amorphous InGaZnO4 with a low mass density of 5.24 g cm⁻³, In atom (bonded to 6 O; 3.02 Å from the defect) at an O vacancy holding two H (charge +2; as one H on metal and a hydroxyl; the missing O was bonded to 2 Ga and 1 Zn; nearest metals Ga at 1.9 Å, Ga at 1.9 Å, Zn at 2.6 Å, In at 3.6 Å and Ga at 3.8 Å) / HSE06 on r2SCAN geometries (remark: such values missed their lab check, which had only other elements; a learned potential made the glass) / QCC C_Q for In-115 -299 MHz